| Formula | Symmetry | Functional | Lowest optical phonon at the zone centre (negative if imaginary) [cm⁻¹] |
|---|---|---|---|
| SrSnS2 | R-3m | DFT-PBEsol | 55.07 |